DFT results

| Formula | Space group | Theory | Remark | Result |
|---|---|---|---|---|
| full-Heusler Co₂CrSi | - | r2SCAN meta-GGA | - | color coordinate L* 74; CIELAB a* 2; CIELAB b* -7; CIE 1976 a,b chroma 7 |
| Ca3PdAl3Si2 | P-62m | r2SCAN meta-GGA | metallic, and in good metals electrons carry most of the heat | bulk/shear modulus ratio 1.35; longitudinal speed of sound 6.66 km s⁻¹; transverse sound velocity 4.07 km s⁻¹; average acoustic velocity 4.49 km s⁻¹; T_Debye 492 K; minimum lattice thermal conductivity 1.1 W/(m·K) |
| La2NiGe | P21/m | r2SCAN meta-GGA | - | minimum nickel–germanium bond distance d_min 2.52 Å; minimum lanthanum–nickel bond distance d_min 2.82 Å |
| Cs₂KTl₃F₆ | C2/m | r2SCAN meta-GGA | - | m_e* 0.98 m₀ |
| Sr₈SbP₄ | C2/m | r2SCAN+rVV10 | - | density of states at the Fermi level 0.12 per eV per atom |
| Mg6Ga5Sn | Cmmm | r2SCAN meta-GGA | - | bulk resistivity times mean free path along the axis where the product is largest 9.08 ×10⁻¹⁶ Ω m² |
| (H₃O)TcO₄ | P1 | r2SCAN+rVV10 shifted to the HSE06 gap | - | refractive index n (λ → ∞) 1.96; electronic dielectric constant 3.84; index of refraction at 589 nm 2.02; optical birefringence (λ → ∞) 0.045; Δn at 589 nm 0.050; Abbe value 21 |
| MoMn₂P₁₂ | C2/c | r2SCAN meta-GGA | - | magnitude of the Mn quadrupole coupling constant 42.4 MHz; frequency of the uppermost Mn NQR line 11.5 MHz |
| Ta₂RhTe₆ | C2/m | r2SCAN+rVV10 | - | average Bader charge of Rh -0.18 e; average Bader charge of Ta 1.17 e; average Bader charge of Te -0.36 e |
| ScRhGa5 | P4/mmm | r2SCAN meta-GGA | - | free-carrier plasma energy without interband screening 5.26 eV; minimum unscreened plasma energy over polarizations 4.50 eV; lowest bulk plasmon energy 14.83 eV; fraction of incident sunlight absorbed by an opaque specimen 40 %; daylight transmittance of a 10 nm film 19 %; width of the hyperbolic frequency range 0.00 eV |
| Ba₂Au₃Sn₆ | P-62m | r2SCAN meta-GGA | - | volume-normalized absorption cross section of a small nanosphere in water (400–700 nm) 13 μm²/μm³; volume-normalized absorption cross section of a small nanosphere in water (700–1350 nm) 4.4 μm²/μm³ |
| Ce₃Si₂S₈Cl | C2/c | r2SCAN meta-GGA | - | average volume of cerium atoms by Bader partitioning 20.3 Å3; average volume of silicon atoms by Bader partitioning 5.2 Å3; average volume of sulfur atoms by Bader partitioning 28.1 Å3; average volume of chlorine atoms by Bader partitioning 33.3 Å3 |